Calculated properties

Q: What does r2SCAN+rVV10 give for ordered ScGa0.5Al0.5 in #225?
A: The average volume per atom is 18.8 Å^3/atom.

Task: estimate the DFT-r2SCAN result for CsLaSiO4 in P212121 (temperature: 300).
Answer: lattice thermal conductivity along the most conductive direction at 300 K (BTE, r2SCAN) 0.79 W/mK, isotopically pure average lattice thermal conductivity at 300 K (r2SCAN, BTE) 0.77 W/mK, four-phonon contribution to the total scattering rate of heat-carrying phonons at 300 K (BTE, r2SCAN) 14.0 %, MFP below which phonons contribute 50% of κ_lat at 300 K (r²SCAN, BTE) 2.9 nm, κph,a (300 K, r2SCAN BTE) 0.79 W/mK and lattice thermal conductivity along the b axis at 300 K (BTE, r2SCAN) 0.74 W/mK

Q: What does DFT-r2SCAN give for IrZnAs in C2/m?
A: The density ρ is 11.23 g/cm3, the energy relative to the most stable decomposition products is 201 meV/atom, the cohesive energy Ec is 4.05 eV/atom and the DOS at EF is 0.39 per eV per atom.

Q: What does DFT (LDA) give for AgHg3 in #187?
A: The elastic shear modulus is 12 GPa and the Young's modulus (Y) is 35 GPa.

Task: estimate the DFT-PBEsol result for Pb2SnTa4O13 in #8.
Answer: incompressibility 116 GPa

Measurements on NdOCl (P4/nmm) find a formation enthalpy of -1005.8 kJ/mol, or -3.4748 eV/atom (tetragonal, 298 K).
Task: estimate the r2SCAN+rVV10 result for matlockite-type NdOCl.
Answer: formation energy -3.48 eV/atom

Task: estimate the DFT-r2SCAN result for the (211) surface of HfTaCo in #127 (non-spin-polarized).
Answer: surface energy 2.31 J/m2

Task: estimate the DFT-r2SCAN result for IrTe2 in #62.
Answer: elastic shear modulus 45 GPa and Young's modulus (Y) 114 GPa

Task: estimate the DFT-r2SCAN result for the (210) surface of BeGa2O4 in #62.
Answer: surface energy 1.06 J/m2

Task: estimate the DFT-r2SCAN result for the (100) surface of CsAuSi2Br6 in #205.
Answer: IP 6.38 eV

Task: estimate the r2SCAN+rVV10 result for Bi5Ga4O11 in #26.
Answer: formation energy -1.52 eV/atom

Task: estimate the DFT-r2SCAN result for Nd14Cu2P6S7 in P63/mmc.
Answer: formation energy -1.93 eV/atom

Experiment gives SnSe (Pnma) a shear modulus of 16 GPa (α) and a Young's modulus of 39 GPa (α).
Q: What does r2SCAN+rVV10 give for α-SnSe?
A: The elastic shear modulus is 20 GPa and the Young's modulus (Y) is 48 GPa.

Q: What does DFT-r2SCAN give for the (10-11) surface of Mg4P6N12Te in #160?
A: The surface energy is 1.59 J/m2.

Q: What does rev-vdW-DF2 give for Rh3AlBi2 in P-62m?
A: The average volume per atom is 20.3 Å^3/atom.

Q: What does r2SCAN+rVV10 give for ordered Cs0.875Li0.125Pb in #205?
A: The formation energy is -0.39 eV/atom.

Q: What does DFT-r2SCAN give for Sc3GeO in #221?
A: The formation energy is -1.61 eV/atom.

Task: estimate the r2SCAN with the coupling to phonons result for Ti4CP3 in #164 (spin-orbit: if heavy).
Answer: linear specific heat coefficient γel (r2SCAN, incl. any SOC correction) 10.72 mJ/(mol K²)

Q: What does r2SCAN+rVV10 give for CsPrMgS3 in Cmcm?
A: The density ρ is 3.65 g/cm3 and the energy relative to the most stable decomposition products is 55 meV/atom.

Task: estimate the DFT-r2SCAN result for the (011) surface of AlTi2AsO8 in #21.
Answer: surface energy 1.07 J/m2

Task: estimate the DFT-r2SCAN result for Li5BN4 in #123.
Answer: net magnetization 0.00 μ_B/atom

Task: estimate the DFT-r2SCAN result for HfTi3Nb2Mo2 in R3m.
Answer: net magnetization 0.00 μ_B/atom

Q: What does DFT-r2SCAN give for the (01-15) surface of HfTi2Nb4Mo in #166?
A: The vacuum work function is 4.12 eV.

Q: What does r2SCAN+rVV10 give for the (100) surface of CuBe2BS4 in #62?
A: The surface energy is 0.65 J/m2.